Computed values

Ag-Ga-Sn compound Ag3Ga3Sn2 (space group Pmm2) / PBE / formation energy from the elements: 0.04 eV/atom
BeSc2P2Se (space group P-6m2) / PET-OMat-S (machine-learned potential) / formation energy from the elements: -0.91 eV/atom
Ge2SbInTe5 (space group P3m1), P3m1 site ordering, fraction of unlike pairs = 30% / r2SCAN+rVV10 / formation energy from the elements: -0.15 eV/atom
In3AlP2As2 (space group Cm) / revPBE (remark: doubtful: it includes the strain energy of another functional's geometry) / formation energy from the elements: -0.33 eV/atom